Calculated properties

At the DFT-r2SCAN level, the C49-TiSi2/BeTe (110) metal-semiconductor junction shows an interface energy per unit area of 0.86 J m⁻².